With DFT-HSE06, we obtain for Ga_As near the Al$_2$O$_3$/cation-terminated In$_{0.5}$Ga$_{0.5}$As(001) interface (d = 2.6 Å from interface 1 on the In$_{0.5}$Ga$_{0.5}$As side, upper In$_{0.5}$Ga$_{0.5}$As (001) face with cation termination contacting Al$_2$O$_3$, 2×Ga + 2×In coordination) (remark: one site in one model; one charge is only metastable; includes a wider rearrangement of the stack; not converged with the cell's size; its depth differs with its charge; this method missed its lab check; includes rebonding) a position of the vertical +1 → 0 level above the top of the valence band of In$_{0.5}$Ga$_{0.5}$As of 0.96 eV, a relaxation energy after the vertical transition from charge +1 to 0 of 1.03 eV and an offset ΔQ of the potential energy minima in the configuration coordinate diagram, +1/0 of 30.7 amu^½ Å.
With G0W0@ωB97X-D3(BJ)//ωB97X-D3(BJ), we obtain for gaseous CClBr2 (name: dibromochloromethyl radical) (remark: not checked against measurements) a binding energy of the occupied level numbered 13 from the HOMO, degenerate sets counted once of 19.8 eV, a binding energy of the occupied level numbered 14 from the HOMO, degenerate sets counted once of 25.1 eV, a binding energy of the occupied level numbered 15 from the HOMO, degenerate sets counted once of 25.6 eV and a binding energy of the occupied level numbered 16 from the HOMO, degenerate sets counted once of 28.2 eV.
With DFT-r2SCAN, we obtain for HfSi2 (Cmcm) (C49 structure, axes c < a < b, in tension along [001], other stresses relaxed) (remark: past the first instability in r2SCAN) a strain perpendicular to both the pulling direction and [100] at 12.5% axial extension of -3.3 %, a strain perpendicular to both the pulling direction and [100] at 15% axial extension of -3.7 %, a strain perpendicular to both the pulling direction and [100] at 17.5% axial extension of -4.0 %, a strain perpendicular to both the pulling direction and [100] at 20% axial extension of -4.2 %, a strain perpendicular to both the pulling direction and [100] at 22.5% axial extension of -4.5 % and a strain perpendicular to both the pulling direction and [100] at 25% axial extension of -4.8 %.
Calculations on an O vacancy in the near-interface region of SiO$_2$ on polar-face Al$_{0.25}$Ga$_{0.75}$N (1.1 Å into the amorphous SiO2 from interface 2, the N face, (000-1), of Al0.25Ga0.75N against SiO2, total charge 0, reaction: Si-Si + H2O → Si-OH + H-Si) with RPBE (remark: one path at one site in one model; the bonds that change differ from those named; an end point may not be fully relaxed; more than one step, with one saddle converged; the reactants have a lower arrangement; not checked against measurements) yield a barrier for the forward reaction of 2.21 eV.